formula & theory & remark & E$_{a}$ from the adsorbed reactant [eV] & E$_{TS}$ relative to the gas-phase reactant [eV] \\
\hline
surface reaction H$_{2}$O_ads → OH_ads + H_ads on single-crystal Ru(10$\bar{1}$1) & rev-vdW-DF2 & this method missed its lab check & 0.63 & -0.02 \\